| crystal | case | theory | O–Al distance (bond to the surface, before recoil) [Å] | O-H bond length within the group (before the kick) [Å] | group Bader charge q_Bader before recoil [e] | net atomic charge from Bader analysis of the O atom about to be kicked [e] | mean partial charge from Bader analysis on the aluminum attached to it before momentum transfer [e] |
|---|---|---|---|---|---|---|---|
| hydroxylated α-Al2O3(1-102), with 4.1 terminal OH and 4.1 bridging OH per nm² | recoil ejection of OH from the surface, whole OH group kicked along the outward surface normal, 1 O–Al bond to the surface, group's O atom 0.75 Å below the topmost atom, 1.22 nm² cell, 0 K | DFT-r2SCAN | 1.79 | 0.96 | -0.81 | -1.43 | 2.52 |